- splitting of the Si–Si linkage in SiH(SiH$_{3}$)(OH)-SiH$_{3}$ (a molecular model of silicon) by the combined action of HF and H$_{3}$O⁺ in water, 3 further explicit waters, etchant at 1 mol/L, its parts already together, an alternative to the lowest path found, associative path: PBE0-D3(BJ)/SMD//B3LYP-D4 (remark: this method missed its lab check) Δ‡G at 25 °C (greatest increase from the reactants or any preceding local minimum) 115.7 kJ/mol
- N vacancy near the interface of SiO2 on Si3N4 (model 2), 4.9 Å into the amorphous Si3N4 from interface 2, at a site bonded to 3 Si: HSE06 hybrid DFT (remark: one site in one model; the carrier is trapped on other atoms nearby; its rebonding leaves an atom further out short of a bond; this method missed its lab check) disproportionation energy U_eff for 2 D^q → D^(q+1) + D^(q−1), q = +2 -0.74 eV
- product complex of the gas-phase ligand exchange Co(Me-amd)2 + SiH2Cl2 → Co(Me-amd)Cl + SiH2ClN(C(CH3)(NCH3))(CH3), quartet; Me-amd: N,N'-dimethylacetamidinate: PW6B95-D3(BJ)//ωB97X-D3(BJ) (remark: not checked against measurements) ΔH(298 K) relative to separated reactants -102.9 kJ/mol
- 3C-silicon carbide (#216), Si-site Ag, 3C polytype, charge -2, spin 1/2, about C3v symmetry: HSE06 hybrid DFT total spin population on the Ag atoms 0.19 electrons, total spin population on the C atoms 0.74 electrons, total spin population on the Si atoms 0.07 electrons
- HCOOH* → CHOH* + O* on Ru(0001) with 1.3 nm⁻² of preadsorbed 1,3-cyclohexadiene, 1.59 nm² cell, chd: 1,3-cyclohexadiene: harmonic transition-state theory on RPBE//rev-vdW-DF2 (remark: the search may have missed a lower arrangement of the layer) log10 of the forward rate constant in s⁻¹ at 200 °C 2.9, log10 of the forward rate constant in s⁻¹ at 300 °C 4.5, log10 of the forward rate constant in s⁻¹ at 400 °C 5.7
- HfO2 (Pca21), Si on Hf's site next to Zr on Hf's site, charge -1, spin 1/2, about C1 symmetry, nucleus: O with 1 Si at 1.68 Å and 2 Hf at 2.17 to 2.22 Å, 1.68 Å from the atom with the most spin: PBEsol on HSE06 geometries (remark: the electron may be partly the host's own) isotropic part of the ¹⁷O hyperfine tensor -64.6 MHz, ¹⁷O anisotropic HFCC A$_{aniso}$ (A∥ = A$_{iso}$ + 2A_aniso) -9.87 MHz, spin-up minus spin-down electron count in the atom's Voronoi cell 0.065 electrons
- a shorted capacitor of tetragonal (P42/nmc) Hf0.5Zr0.5O2 (100) between O-ended RuO2(100) electrodes, 8 cation planes thick, ordered alloy, clamped to the polar phase's lattice, pseudocubic indices, fourfold axis in the plane along the polar phase's long axis, rutile RuO2 strained to fit the film, abrupt single-domain model, at the wider of its two interfaces: r2SCAN+rVV10 (remark: not checked against measurements; an electrode reconstructed; the film reconstructed here) areal density of Zr(film)–Ru(electrode) contacts 10.1 per nm², minimum d(Zr–Ru) across the interface (film Zr, electrode Ru) 2.94 angstrom, average length of interfacial contacts between Zr atoms of the film and Ru atoms of the electrode 3.53 angstrom
- slab model of the orthorhombic Pca21 ZrO$_{2}$ (101) surface (free-standing, 8 cation layers), polar axis c, at -1.5% biaxial strain, bare: one-shot HSE06 on r2SCAN+rVV10 orbitals and geometries (remark: not checked against measurements) energy of the equally strained parent crystal relative to the unstrained bulk monoclinic (P21/c) phase 78.3 meV per cation
- alpha-Al2O3 (R-3c), Zn on Al's site next to Zn on Al's site, charge 0, spin 1, about Ci symmetry: r2SCAN on HSE06 geometries (remark: HSE06, which gave the structure, may spread the hole too far) total spin population on the Al atoms -0.02 electrons, total spin population on the O atoms 1.80 electrons, total spin population on the Zn atoms 0.22 electrons
- amorphous ternary oxide containing indium and zinc in a mole ratio of 1 to 1, O atom (bonded to 2 In and 2 Zn; 3.53 Å from the defect) at an O vacancy holding one H (charge +1; as H on metal; the missing O was bonded to 1 In and 3 Zn; nearest metals In at 1.8 Å, Zn at 2.1 Å, Zn at 2.3 Å, Zn at 3.1 Å and Zn at 3.3 Å): HSE06 on r2SCAN geometries (remark: such values missed their lab check; a learned potential made the glass; includes a lasting rearrangement of the glass) ¹⁷O quadrupolar coupling constant C_Q -3.83 MHz
- Sn on Ti's site in amorphous Ti35Al15N50, mean over sites: r2SCAN meta-GGA (remark: not checked against measurements; a learned potential made the glass) E$_{sub}$ with μ_Sn and μ_Ti set to the bulk elements 4.27 eV
- third transition state in the aqueous cleavage of the Si-N bond of SiCl(OH)2-NHSiH3 (a cluster model of nitride with leftover Cl) by F⁻, 3 further explicit waters, etchant at 1 mol/L, associative path; at this point: Si-N breaks: ωB97M-V/SMD//B3LYP-D4 Si–N(leaving group) Wiberg bond index 0.21, central Si atomic charge (IAO) 1.79 e, leaving-nitrogen IAO charge -0.99 e
- the reaction SiI2CH3* → SiICH3* + I* on Si-terminated C49-TiSi2(021) (axes a < c < b): optB88-vdW//rev-vdW-DF2 (remark: the same calculation in rev-vdW-DF2 missed its lab check; the surface itself rearranges) intrinsic activation energy of the surface step, from the adsorbed reactant 0.26 eV
- an N dangling bond (backed by three Ga) near the interface of Al2SiO5 on GaN(0001), 1.0 Å into the GaN from interface 2, the N face, (000-1), of GaN against Al2SiO5, total charge 0, reaction: N-H + H′2 → N-H′ + HH′: HISS (remark: one path at one site in one model; not checked against measurements) IS energy vs. isolated neutral passivated site + H$_{2}$(g) 0.14 eV, transition state (TS) energy with the non-interacting neutral passivated defect and H$_{2}$ gas molecule as the reference 2.52 eV, final-state energy relative to the isolated neutral passivated site and gas-phase H$_{2}$ 0.14 eV
- the first transition state in the aqueous cleavage of the Si-Si bond of SiH2-SiH2 in the ring SiH2(SiH2)4 (a cluster model of amorphous silicon) by OH⁻, 3 further explicit waters, etchant at 1 mol/L, associative path; at this point: Si-O forms: B3LYP-D4/C-PCM internuclear distance of the scissile Si–Si bond to the leaving group 2.349 angstrom, absolute value of the imaginary frequency 86 cm^-1, Si···O distance for the bond being formed 2.165 angstrom, angle between the incoming and leaving groups at the reaction center 82 deg
- gas-phase reaction In(iPr-amd)3 → In(iPr-amd)2 + iPr-amd, iPr-amd: N,N'-diisopropylacetamidinato: a collision-limit estimate on r2SCAN-D4//PBE0-D3(BJ) (remark: not checked against measurements) upper-limit estimate of log10(k$_{∞}$ / s⁻¹) at T = 400 °C -2.2
- near-interfacial O_i defect in an a-Al$_{2}$O$_{3}$/a-SiO$_{2}$ stack, 4.7 Å into the amorphous Al2O3 from interface 1, bonded to 2 Al + 1 O at charge +1, bonded to 3 Al at charge -2, Fermi level at the VBM of amorphous Al2O3, against O2 molecules: r2SCAN meta-GGA (remark: one site in one model; includes a wider rearrangement of the stack; its depth differs with its charge; not checked against measurements) ΔE$_{f}$, charge state +1 1.01 eV
- La,Cl-codoped polar orthorhombic ZrO$_{2}$ (Pca2₁) with La on 3.12% of cation sites and Cl on 1.56% of anion sites, stress-free, one quasi-random Zr31LaO63Cl cell, uniform polarization reversal through the tetragonal structure: DFT-LDA (remark: not checked against measurements) barrier height for polarization switching 50.7 meV per formula unit, relative energy of the reversed state (initial state = 0, dopants not redistributed) 11.2 meV per formula unit, P$_{s}$ = ΔP/2 along the c axis 54.5 μC cm⁻²
- reaction Al(C2H5)2(EtCp)* → Al(C2H5)2* + (EtCp)* on Al-terminated Ni2Al3(10-11): harmonic transition-state theory on RPBE//rev-vdW-DF2 (remark: an adsorbate's ring lies on the surface, and has nearly left its metal) log10 of the forward rate constant in s⁻¹ at 200 °C 12.9, log10 of the forward rate constant in s⁻¹ at 300 °C 12.9, log10 of the forward rate constant in s⁻¹ at 400 °C 12.9
- the reaction SiH3Cl* → SiH3* + Cl* on Si-terminated NbSi2(10-12) precovered with 9.1 Cl per nm², 1.53 nm² cell: harmonic transition-state theory on RPBE//rev-vdW-DF2 (remark: the surface itself rearranges; the layer rearranges into a lower form than its reference; an adsorbed state may be short-lived; the layer has a lower arrangement that the search missed; the barrier may be too high, as the path starts above the reactants' lowest state; counts from the reactant's rearranged layer; the top may be too high, as its layer is in a higher form than the reactant's; the search may have missed a lower arrangement of the layer; may include a further rebuilding of the surface; the reactant is unbound in this method, so this means little) log10 of the forward rate constant in s⁻¹ at 200 °C -23.7, log10 of the forward rate constant in s⁻¹ at 300 °C -17.7, log10 of the forward rate constant in s⁻¹ at 400 °C -13.5
- single F adatom on a free-standing WSe$_{2}$ (2H) monolayer at 2% biaxial compression: dielectric-dependent range-separated hybrid r2SCAN (remark: such values missed their lab check) (+1/0) donor level above the valence band 0.24 eV, (+1/0) donor level below the conduction band 2.42 eV, ε(+1/0) vs. vacuum -5.46 eV, (0/-1) acceptor level above the valence band 0.94 eV, (0/-1) acceptor level below the conduction band 1.73 eV, ε(0/-1) vs. vacuum -4.76 eV
- B solute at a Σ7 (111) twist boundary in fcc Cu, one solute atom per 1.16 nm²: DFT (PBEsol) (remark: only its sign in r2SCAN was checked against measurements) effect of solute on work of separation, per solute atom, Rice-Wang (positive = cohesion-enhancing, negative = embrittling), without solute rearrangement to other surface sites 0.96 eV
- wurtzite aluminum nitride, Al-site Ca, charge 0, spin 1/2, about Cs symmetry, nucleus: Al with 4 N at 1.86 to 1.90 Å, 1.9 Å from the atom with the most spin, mean of 2 alike: r2SCAN on HSE06 geometries (remark: the isotropic part lacks core polarization) ²⁷Al isotropic hyperfine coupling constant -25.8 MHz, axial part b of the aluminum-27 hyperfine interaction (A∥ = A$_{iso}$ + 2b) 0.55 MHz
- cubic yttria, Y-site Bi, on the Y site with 6 O neighbours at a mean 2.28 Å, net spin 1 μB at charge +1 and 0 μB at charge 0: HSE06 hybrid DFT (remark: one charge is never the lowest (negative U); the host also self-traps holes; such barriers missed their lab check, and real ones can be far lower) classical h⁺ capture barrier (CCD curve crossing, q$_{initial}$ = 0) 0.14 eV, hole capture barrier from Marcus theory (initial charge state 0) 0.09 eV